Calculated properties

When Rh6TiW [P-6m2] is calculated with optB88-vdW, the density of electronic states g(E) within roughly 0.2 eV on either side of the Fermi level is 0.711 states/eV per atom.
When TiCr2 [Fd-3m] (+0.5% uniaxial strain along [111]) is calculated with DFT-PBEsol, the density of electronic states g(E) within roughly 0.2 eV on either side of the Fermi level is 0.540 states/eV per atom, the elastic strain energy is 0.214 meV/atom and the uniaxial stress (tension positive) is 1.087 GPa.
We ran DFT-r2SCAN on TaScMg2O6 [R3] (under biaxial strain of -0.75% in the (0001) plane) and found that its unit cell dimension a is 5.162 angstrom, its c is 14.13 angstrom, its mass per unit volume is 5.662 g/cm^3, its average nearest-neighbor distance ⟨dNN⟩ is 1.985 angstrom, its shortest bond length from Ta to its first coordination sphere is 1.931 angstrom and its maximum first-shell Ta–neighbour separation r_max is 2.062 angstrom.
We ran DFT-r2SCAN on Pb3SSe2 [P-3m1] and found that its unit cell dimension a is 4.320 angstrom, its c is 10.58 angstrom, its mass per unit volume is 7.882 g/cm^3 and its average nearest-neighbor distance ⟨dNN⟩ is 3.042 angstrom.
When Ni4CoMn [Pmm2] (external pressure of 5 GPa) is calculated with DFT-PBEsol, the lowest optical-branch frequency at the BZ center (negative for an imaginary mode) is 110.0 cm-1.
When Cd3ZnTe4 [R3m] is calculated with optPBE-vdW, the ΔEf is -0.4 eV atom⁻¹.
When YCo2P2 [I4/mmm] (-0.8% biaxial strain in the (100) plane) is calculated with revTPSS, the calculated energy band gap is 0.0 eV.
We ran revTPSS on Pt2FeMg [P4/mmm] (under biaxial strain of -0.5% in the (001) plane) and found that its net spin moment is 0.9 μ_B/atom.